Computed values

ordered Ga0.6Al0.4As0.4Sb0.6 (space group Cm)
functional: PBEsol
shortest distance between two atoms: 2.456 Å

V2SbTeS (space group P21/m)
functional: PBEsol
shortest distance between two atoms: 2.275 Å

ordered Zr0.5Ti0.5O2 (space group P21)
functional: r2SCAN
shortest distance between two atoms: 1.878 Å

Li2CrO3 (space group C2/c)
functional: PBE
shortest distance between two atoms: 1.752 Å